Simulation summary

formula, system, method, remark, Arrhenius activation energy of the reaction from the adsorbed state (250 °C) [eV], log10 of the rate constant of the reaction from the adsorbed state in s⁻¹ (250 °C), log10 of the reverse rate constant in s⁻¹ (250 °C), log10 of the reaction probability per collision (250 °C)
amorphous SiO2 with 4.1 OH per nm², "reaction O-H* + HfCp(NMe2)3 → O-Hf(C5H5)(NMe2)2* + HNMe2 (HfCp(NMe2)3 = (cyclopentadienyl)tris(dimethylamido)hafnium) at a full inhibitor layer of benzotriazole (bound by benzotriazole + OH* → C6H4N3* + H2O; 2.1 per nm²), less one molecule per cell,, 1.45 nm² cell, gas at 10 Pa", transition-state theory on rev-vdW-DF2//r²SCAN+rVV10, "not checked against measurements; from a constrained structure, not a true saddle; one patch of a glass that a learned potential made; the reference layer relaxed to a lower form; the slab has a lower form; with estimated vibrations", 0.08, 9.5, 7.7, -2.3